DFT results

Calculations on the (221) GaTa₄Si surface (P4/mcc, no. 124) with DFT (r2SCAN) yield a workfunction of 4.20 eV.
Calculations on the (103) W₃Nb₅ surface (P4/mmm, no. 123) with DFT (r2SCAN) yield a workfunction of 4.40 eV.
With DFT (r2SCAN), we obtain for the (0001) Co₂La₂Cl surface (P6̄m2, no. 187) a workfunction of 3.29 eV.
With r²SCAN+rVV10, we obtain for the (011̄8) Au₄MgSc₃ surface (R3̄m, no. 166) a workfunction of 3.84 eV.